Simulation summary

compound; space group; theory; remark; energy of mixing from Pb2HfTiO6 and Pb2HfSnO6 in the Amm2 structure [meV/atom]
Hf2O12Pb4SnTi; Imm2; SCAN; doubtful: it includes the strain energy of another functional's geometry; -1.601